Computed values

Task: estimate the r2SCAN meta-GGA result for Chevrel-phase DyMo₆Se₈.
Answer: volume 20.5 Å^3/atom

Q: What does r2SCAN meta-GGA give for La2PdGa2 [C2/m]?
A: The volume is 23.5 Å^3/atom.